Computed values

clean (110) surface of tungsten, reaction Mo(NMe2)4 → Mo(NMe2)3* + NMe2* (Mo(NMe2)4 = tetrakis(dimethylamido)molybdenum) at a full inhibitor layer of aniline (bound by aniline → C6H6N* + ½ H2; 2.0 per nm²), 1.48 nm² supercell by r2SCAN+rVV10 (remark: not checked against measurements; its electronic state is in doubt) → ΔETS (vs. separated reactants) 0.91 eV, activation barrier relative to the adsorbed state 1.86 eV, transition-state energy difference between the inhibited and uninhibited surfaces (inhibited − uninhibited, each at its best site) 5.72 eV
BuSH adsorbed on Mo(110), with half a layer of O in threefold hollows (2×1), molecularly adsorbed at 0.89 per nm² by r2SCAN+rVV10 (remark: at best metastable, as a reacted form is lower in r2SCAN+rVV10) → E_def,surf 0.16 eV, molecular deformation energy on adsorption 0.05 eV, interaction term of the adsorption energy, with adsorbate and surface in their deformed geometries -1.65 eV, non-local van der Waals contribution to the adsorption energy -0.58 eV